According to LAK on r2SCAN geometries, an H atom (of a hydroxyl; nearest O at 0.984 and 1.81 Å; its O has In at 2.12 Å (which has 5 O), In at 2.21 Å (6 O), Zn at 2.36 Å (5 O)) at interstitial H (charge +1; as a hydroxyl; nearest metals Ga at 2.5 Å, In at 2.5 Å, In at 2.5 Å, Zn at 2.7 Å and In at 3.3 Å) in amorphous In-Ga-Zn oxide (In:Ga:Zn = 4:1:1) (remark: such values missed their lab check, which had only other elements; a learned potential made the glass) has a ²H C_Q of 0.237 MHz and a quadrupolar asymmetry parameter ηQ of 0.07.
According to HSE06 on r2SCAN geometries, an H atom (neighbours In at 1.80 Å (which has 4 O), Zn at 1.93 Å (4 O); nearest O at 2.69 and 2.73 Å) at an O vacancy holding one H (charge -1; as H on metal; the missing O was bonded to 2 In and 2 Zn; nearest metals In at 2.0 Å, Zn at 2.0 Å, In at 2.5 Å, Zn at 2.8 Å and Ga at 3.6 Å) in amorphous InGaZnO4 (a-InGaZnO4) (remark: such values missed their lab check, which had only other elements; a learned potential made the glass; it may ionize in a larger cell; metals trap two of the electrons, and in HSE06 such forms are almost never as stable as charge +1) has a ²H C_Q of 0.048 MHz and a quadrupolar asymmetry parameter ηQ of 0.39.
At the HSE06 on r2SCAN geometries level, an H atom (neighbours Zn at 1.86 Å (which has 3 O), In at 1.89 Å (5 O); nearest O at 2.38 and 2.48 Å) at an O vacancy holding one H (charge -1; as H on metal; the missing O was bonded to 1 In, 1 Ga and 2 Zn; nearest metals Zn at 1.4 Å, Ga at 1.6 Å, Zn at 2.3 Å, In at 2.4 Å and Ga at 3.4 Å) in amorphous In-Ga-Zn oxide (In:Ga:Zn = 1:3:2) (remark: such values missed their lab check, which had only other elements; a learned potential made the glass; it may ionize in a larger cell; metals trap two of the electrons, and in HSE06 such forms are almost never as stable as charge +1) shows a ²H C_Q of 0.043 MHz and a quadrupolar asymmetry parameter ηQ of 0.14.
At the LAK on r2SCAN geometries level, an H atom (of a hydroxyl; nearest O at 1.006 and 1.57 Å; its O has Ga at 2.00 Å (which has 6 O), Ga at 2.00 Å (5 O), Ga at 2.32 Å (5 O)) at interstitial H (charge +1; as a hydroxyl; nearest metals Ga at 2.4 Å, Ga at 2.5 Å, Ga at 2.6 Å, Ga at 2.6 Å and Ga at 2.7 Å) in amorphous Ga2O3 (remark: such values missed their lab check, which had only other elements; a learned potential made the glass) shows a ²H C_Q of 0.169 MHz and a quadrupolar asymmetry parameter ηQ of 0.01.